First-principles data

M-YTaO₄ in No. 15, substitutional tin impurity at the yttrium site (Sn_Y), 1 in 4; r²SCAN; lattice constant a 6.958 Å; lattice constant b 10.99 Å; lattice constant c 5.030 Å; mean distance from the doped site to its 8 nearest neighbours 2.381 Å; change in volume per atom -0.127 %